Calculations on S on O's site next to Zr on Si's site in alpha-quartz SiO2 (P3221) (net spin 0 μB at charge 0 and 1 μB at charge -1) with HSE (remark: such barriers missed their lab check, and real ones can be far lower) yield a classical electron capture barrier at charge 0 from the configuration coordinate diagram of 0.04 eV and a Marcus barrier for electron capture in charge state 0 of 0.04 eV.

With rev-vdW-DF2, we obtain for the transition state for diffusion of B into the stepped Rh(211) surface (1.4 B atoms/nm², between its most stable site on the surface and that up to 2.15 Å deep) a maximum host-atom displacement of 1.14 Å and a host-lattice strain energy of 1.78 eV.

Calculations on F out-diffusion at Al-terminated RuAl(100) (θ_F = 5.6 nm⁻² (4 atoms/cell), least-bound atom, IS: lowest minimum at depth 2.15–4.3 Å, FS: lowest subsurface minimum at depth ≤ 2.15 Å, rest of the adlayer still adsorbed) with RPBE on rescaled rev-vdW-DF2 geometries (remark: not checked against measurements; the shallow and deep sites lie at nearly one depth; the saddle leads to a state with another adatom moved; not the effective barrier, as the route passes a lower minimum that would trap the atom) yield a transition-state energy relative to the initial state, excluding zero-point energy of 0.17 eV.

With harmonic transition-state theory on optB88-vdW//rev-vdW-DF2, we obtain for the decomposition of adsorbed Al(CH3CH(CH2)CH3)2(Me-amd) to adsorbed Al(CH3CH(CH2)CH3)(Me-amd) and CH3CH(CH2)CH3 on the (111) surface of Al3Sc terminated by aluminum and scandium (Me-amd: N,N'-dimethylacetamidinate) (remark: the same calculation in rev-vdW-DF2 missed its lab check on barriers) a log10 of the reactive sticking coefficient at 300 °C of -0.3.

With r2SCAN+rVV10, we obtain for a supported Au_3 cluster on W(110) with a half-monolayer (2×1) adlayer of O in 3-fold hollows (lowest-energy non-flat-lying structure) a closest Au···Au contact within the cluster of 2.63 Å, a shortest interatomic distance to W in the surface of 2.71 Å, an overall charge state of the cluster from Bader charge analysis of -0.75 e, a net Hirshfeld spin moment of the cluster of 0.0 μ_B and an adhesion energy relative to the free cluster frozen in its supported geometry (positive = bound) of 6.21 eV.

Calculations on polar orthorhombic (Pca21) HfO2 with Y on 12.5% of the cation sites and compensating vacancies on 3.12% of the O sites ((001) film at 0% biaxial strain, one quasi-random Hf28Y4O62 cell, uniform polarization reversal with the polar and spacer layers swapping roles) with GGA-PBEsol (remark: not checked against measurements) yield a ferroelectric switching energy barrier of 47.3 meV per formula unit, an energy of the switched state relative to the initial state, with the dopant sites unchanged of 41.3 meV per formula unit and a half of the polarisation reversal 2P_s along the c-axis of 42.6 μC/cm2.

With r²SCAN, we obtain for interstitial oxygen in amorphous indium gallium zinc oxide (In:Ga:Zn = 1:1:4) (site that relaxes to a peroxide ion in charge state 0, with one O bonded to Zn at 2.00 Å and In at 2.20 Å and the second O to two Zn at 1.97 and 1.99 Å, E_F = E_CBM, μ referenced to ½O2) (remark: a learned potential made the glass; not checked against measurements, and a related check on crystals missed; a single hole may be bound too weakly; one site in one model; includes a lasting rearrangement of the glass; a lower form of another sort isn't counted) a defect formation energy, q = -1 of -0.13 eV.

Calculations on the complex formed by substitutional niobium on the hafnium site and substitutional strontium on the hafnium site in monoclinic HfO2 (P21/c) (charge 0, spin 1/2, about C1 symmetry, nucleus: Hf with 7 O at 1.97 to 2.41 Å, 2.09 Å from the atom with the most spin) with HSE (remark: this charge is never the stable one) yield a spin-up minus spin-down electron count in the atom's Voronoi cell of -0.013 electrons, a s-projected spin magnetization within the atom's PAW sphere of -0.001 electrons, an integrated p spin density inside the atomic PAW sphere of -0.001 electrons and a d-orbital spin population in the atom's PAW sphere of -0.013 electrons.

With r²SCAN, we obtain for an O atom (bonded to 1 Ga and 2 Zn; to 1 Ga and 3 Zn without the defect; 3.72 Å from the defect) at interstitial H (charge +1; as a hydroxyl; nearest metals Zn at 2.3 Å, Zn at 2.3 Å, Zn at 2.4 Å, Zn at 2.6 Å and Zn at 2.9 Å) in amorphous gallium-zinc oxide (1:5 Ga:Zn) (remark: such values missed their lab check; a learned potential made the glass) a ¹⁷O C_Q of 4.29 MHz and a quadrupolar asymmetry of 0.52.

With binary-encounter-Bethe (BEB) theory on Hartree-Fock orbitals with an ωB97M-V threshold, we obtain for gaseous Rh(Me-amd)2 (name: bis(N,N'-dimethylacetamidinato)rhodium) (remark: not checked against measurements) an electron-impact ionisation rate coefficient for Maxwellian electrons at kT = 2 eV of 1.4e-15 m³/s and an electron-impact ionisation rate coefficient for Maxwellian electrons at kT = 3 eV of 8.6e-15 m³/s.

Calculations on an O atom (neighbours Ga at 2.00 Å (which has 5 O), In at 2.03 Å (5 O), In at 2.22 Å (6 O); 2.71 Å from the defect) at an O vacancy (charge 0; the missing O was bonded to 2 In and 1 Ga; nearest metals In at 1.7 Å, Ga at 1.9 Å, In at 2.4 Å, In at 3.4 Å and In at 3.4 Å) in amorphous In-Ga oxide (In:Ga = 2:1) with LAK with a full core hole on r2SCAN geometries (remark: such values missed their lab check; a learned potential made the glass; it may ionize in a larger cell) yield an O K-edge absorption onset shift relative to the same atom without the defect of -0.57 eV and a ΔE_centroid (O K-edge XAS, relative to the same atom without the defect) of -0.08 eV.

With r²SCAN, we obtain for a Ga atom (neighbours O at 1.82, 1.83, 1.88 and 1.96 Å; nearest metal Zn at 2.91 Å; 2.09 Å from the defect) at an O vacancy (charge +2; the missing O was bonded to 2 In and 1 Ga; nearest metals In at 2.0 Å, Ga at 2.1 Å, Ga at 2.5 Å, In at 2.7 Å and Ga at 3.3 Å) in non-crystalline InGaZnO4 formed by cooling at 3 kelvin per picosecond (remark: not checked against measurements; a learned potential made the glass; without the cell's charged background, about 0.2 eV higher per unit of positive charge; with the core hole its sign may differ) an initial-state Ga 1s binding energy relative to the average for gallium in the defect-free film of 0.21 eV and an initial-state Ga 1s core-level binding energy shift relative to the same atom in the defect-free structure of 0.30 eV.

Calculations on HN(CH3)2 on the bare (100) surface of NiO (non-dissociative adsorption, θ = 0.73 nm⁻²) with r2SCAN+rVV10 (remark: no Hubbard U) yield a shortest bond length between an N atom of the adsorbate and an Ni atom of the surface of 2.08 Å, a largest adsorption-induced change in C-N bond length of 0.016 Å and a largest adsorption-induced change in C-H bond length of -0.010 Å.

With ωB97M-V/SMD//B3LYP-D4, we obtain for the aqueous cleavage of the Si-O bond of Si(OSiH3)2(CH3)-OSiH3 (a cluster model of a low-k organosilicate) by H3PO4 (3 further explicit waters, etchant at 1 mol/L, associative path) (remark: this method missed its lab check) an electronic energy ΔE of the addition intermediate referenced to the free reactants of 1.3 kJ/mol.

Calculations on the surface reaction SiH2I2* → SiHI2* + H* on silicon-terminated CoSi2(111) precovered with 3.4 acac/nm² (1.49 nm² cell, acac: acetylacetonate) with r2SCAN+rVV10//rev-vdW-DF2 (remark: the same calculation in rev-vdW-DF2 missed its lab check on clean surfaces' barriers; the layer has a lower arrangement that the search missed; the surface itself rearranges; counts from the reactant's rearranged layer; the top may be too high, as its layer is in a higher form than the reactant's; the clean surface's cell may differ in width; the clean surface's value is doubtful) yield a transition-state destabilization relative to the clean surface, both energies referenced to the gas (positive = less stable) of 2.13 eV.

With B3LYP-D4/C-PCM, we obtain for the second transition state in the aqueous cleavage of the Si-Si bond of Si(OH)3-SiH2PH2 (a cluster model of phosphorus-doped silicon) by water (3 further explicit waters, in pure water, associative path; at this point: Si-Si breaks and H transfer) a Si-Si bond distance (bond to the leaving group) of 3.087 Å and a magnitude of the imaginary vibrational frequency of 124 cm⁻¹.

With LAK with a full core hole on r2SCAN geometries, we obtain for an O atom (neighbours In at 2.06 Å (which has 5 O), In at 2.14 Å (5 O), In at 2.36 Å (6 O), In at 2.42 Å (6 O); 3.62 Å from the defect) at an O vacancy (charge +2; the missing O was bonded to 4 In; nearest metals In at 2.1 Å, In at 2.2 Å, In at 2.4 Å, In at 2.6 Å and In at 3.5 Å) in amorphous indium-gallium oxide (3:1 In:Ga) (remark: such values missed their lab check; a learned potential made the glass; the structure isn't a minimum in HSE06) an O K-edge absorption onset shift relative to the same atom without the defect of -0.09 eV and a ΔE_centroid (O K-edge XAS, relative to the same atom without the defect) of -0.24 eV.

Calculations on the reaction Ge-Se + NH3 → Ge-NH2 + H-Se of one molecule with one Ge-Se bond in GeSe2 with an amorphous structure (lowest identified by screening such bonds) with r2SCAN on r2SCAN+rVV10 geometries (remark: barely checked against measurements; a learned potential made the glass; probably about 0.2 eV too low, to judge by coupled cluster on molecules; a higher saddle may lie on the way) yield an E_TS (vs. free gas + empty glass) of 0.47 eV.

With GGA-PBEsol, we obtain for anatase TiO2 with 1 Sc for Ti and 1 Cl for O in 16 formula units (lowest arrangement found, stress-free, space group Pm, the ideal anatase cell's axes a ≤ b) (remark: not checked against measurements) a lattice parameter a of 3.784 Å, a lattice parameter b of 3.828 Å, a length of lattice vector c of 9.620 Å, a volume per formula unit of 34.84 Å³ and a maximum deviation from 90° of the angles between lattice vectors of 0.3 °.

Calculations on a Cl atom (bonded to Nb; Cl-Nb 2.28 Å; one of 2 alike) of intact adsorbed NbCl5 on (2×2) phase of fcc-site O on Ir(111) at 1/4 ML coverage (at a coverage of 0.98/nm²) with PBEsol ΔSCF on r2SCAN+rVV10 geometries (remark: not checked against measurements; partly dissociated, with a bond stretched by over 18%; at best metastable, as a reacted form is lower; a bond of the surface opens) yield a ΔE_B(Cl 2p3/2) + Φ(adsorbate-free surface), relative to the average over 5 Cl bonded to Nb in gaseous NbCl5 of -2.11 eV.

Calculations on monolayer PtSSe on monolayer PtSe2, S-Pt-Se from the bottom, in AbC CbA stacking (stacking order: bottom → top, anions: uppercase, in-plane lattices: strained to match) with optB86b-vdW (remark: not checked against measurements; sensitive to the choice of valence shells) yield a stacking energy with respect to AbC AcB of 123.19 meV per unit cell and an interlayer distance between facing atomic planes of 3.663 Å.

Calculations on B on Al's site next to Zr on Al's site in wurtzite AlN (P63mc) (charge 0, spin 1/2, about C1 symmetry) with HSE yield a total spin population on the Al atoms of 0.18 electrons, a total spin population on the B atoms of 0.02 electrons, a total spin population on the N atoms of 0.23 electrons and a total spin population on the Zr atoms of 0.57 electrons.

Calculations on the etch step (*N)3SiF + HF(g) → (*N)2SiF2 + *NH (HF breaking the Si-N back bond, with a neighbouring group of the surface as the proton's relay) on β-phase Si3N4 (10-10) surface functionalized with NH2 at 4.5 groups/nm² and NH at 4.5 groups/nm² (A_cell = 1.32 nm²) with r2SCAN+rVV10 (remark: this method missed its lab check on barriers) yield an energy barrier from the adsorbed reactants to the transition state of 2.02 eV, a transition-state energy relative to the separated reactants of 1.07 eV and a reverse activation energy of 1.51 eV.

With LAK on r2SCAN geometries, we obtain for an O atom (bonded to 4 Zn; 3.71 Å from the defect) at an O vacancy (charge +2; the missing O was bonded to 2 Ga and 1 Zn; nearest metals Ga at 1.6 Å, Ga at 2.0 Å, Zn at 2.4 Å, Ga at 3.3 Å and Zn at 3.3 Å) in amorphous 1:3:6 indium-gallium-zinc oxide (remark: such values missed their lab check; a learned potential made the glass; includes a lasting rearrangement of the glass) a ¹⁷O C_Q of 1.84 MHz.

Calculations on a Zr atom (in C9H17N2Zr; bonded to 2 N and 5 C, and to Ge of the surface) of the adsorbed product of the step Ge-H* + ZrCp(NMe2)3 → Ge-Zr(C5H5)(NMe2)2* + HNMe2 on Ge(100)-(2×1), with one H on each dimer atom (coverage 0.78 per nm²) with PBEsol ΔSCF on r2SCAN+rVV10 geometries (remark: not checked against measurements; the product may have lower forms; less sure for a transition metal in a compound) yield a core-electron binding-energy shift, Zr 3d5/2, relative to Zr bonded to 3 N and 5 C in ZrCp(NMe2)3 gas of -0.30 eV.

With r²SCAN, we obtain for a Ga atom (bonded to 4 O; 3.55 Å from the defect) at an O vacancy (charge +2; the missing O was bonded to 3 Ga; nearest metals Ga at 1.9 Å, Ga at 2.1 Å, Ga at 2.4 Å, Ga at 3.3 Å and Ga at 3.3 Å) in amorphous 1:3:2 indium-gallium-zinc oxide (remark: not checked against measurements; a learned potential made the glass; includes a lasting rearrangement of the glass; without the cell's charged background, about 0.2 eV higher per unit of positive charge; with the core hole its sign may differ) an initial-state Ga 1s binding energy relative to the average for gallium in the defect-free film of -0.18 eV and an initial-state Ga 1s core-level binding energy shift relative to the same atom in the defect-free structure of -0.23 eV.

Calculations on CrSi2 (P6222) (C40 crystal, stretched in the [2-1-10] direction, cell otherwise free to relax) with HSE06 on r2SCAN geometries (remark: the same calculation in r2SCAN missed its lab check) yield an ideal strength in tension, estimated at the strain where the r2SCAN stress peaks of 37.7 GPa.

With PBE0-D3(BJ)/SMD//B3LYP-D4, we obtain for the reaction of HF2⁻ with the SiGe oxide model cluster Ge(OH)F2-OSiH3 in water that breaks the Ge–O bond (3 added explicit waters, c(etchant) = 1 mol/L, along the associative path) (remark: this method missed its lab check) a Gibbs free energy of the reactant complex relative to the separated reactants at 25 °C of 14.7 kJ/mol, a relative free energy ΔG of the adduct IM1 at 25 °C (separated reactants taken as zero) of -28.0 kJ/mol, a Gibbs free energy ΔG at 25 °C of the second transition state, in which the Ge–F bond forms and hydrogen is transferred, referenced to infinitely separated reactants of -2.5 kJ/mol, a relative free energy at 25 °C of the adduct formed as the second intermediate, with the sum of the isolated reactants set to zero of -29.8 kJ/mol, a G(INT3, adduct) − G(separated reactants) at 25 °C of -36.8 kJ/mol and a TS4 Gibbs energy ΔG referenced to the separate reactants at 25 °C (Ge–O bond rupture) of -8.3 kJ/mol.

With HSE, we obtain for the complex formed by substitutional nitrogen on the oxygen site and substitutional silicon on the germanium site in rutile GeO2 (charge 0, spin 1/2, about C2v symmetry, nucleus: Si with 5 O at 1.80 to 1.81 Å and 1 N at 1.89 Å, part of the defect, 1.89 Å from the atom with the most spin) (remark: the isotropic part lacks core polarization) an isotropic hyperfine interaction with the ²⁹Si nucleus of 27.6 MHz and an axial spin-dipolar term b of the ²⁹Si A-tensor (A∥ = a_iso + 2b) of -0.05 MHz.

Calculations on arsenic-doped CdTe (F-43m) with a dopant concentration of 9.0×10²⁰ atoms/cm³ (6.25% of the tellurium replaced) (neutral dopant repeated periodically, cell clamped at the dopant-free r2SCAN+rVV10 lattice, SO coupling ignored) with HSE06 on r2SCAN geometries (remark: this method missed its lab check) yield a calculated doping-induced change in the separation of the host-like conduction and valence band edges of -0.123 eV.

With PBEsol on r2SCAN geometries, we obtain for a recoiling F atom in AlF3 (α-AlF3 structure, bonded to 2 Al, 176-atom cell at 0 K, kicked along [-0.74 -0.26 1 0.58], 97° from pointing at a bonded neighbour, on a line that passes 0.1 Å from the F atom 2.9 Å ahead, one trajectory after a recoil of 24.8 eV) (remark: not checked against measurements) an excess potential energy ΔE_pot over the pristine lattice at the trajectory's highest-energy snapshot of 15.32 eV.

Calculations on the complex formed by substitutional aluminum on the zirconium site and substitutional tantalum on the hafnium site in ordered Hf0.5Zr0.5O2 (Pc) (polar orthorhombic phase, Hf and Zr in alternate (001) planes, charge -1, spin 1/2, about C1 symmetry, nucleus: O with 2 Zr at 2.10 to 2.22 Å, 1 Ta at 2.16 Å and 1 Hf at 2.25 Å, 2.16 Å from the atom with the most spin) with DD-PBE0 on HSE06 geometries yield an isotropic hyperfine parameter a for ¹⁷O of 0.26 MHz, an anisotropic part b of the ¹⁷O hyperfine interaction (A∥ = a_iso + 2b) of -4.58 MHz, an e²qQ/h for ¹⁷O of -1.90 MHz and a spin-up minus spin-down electron count in the atom's Voronoi cell of 0.042 electrons.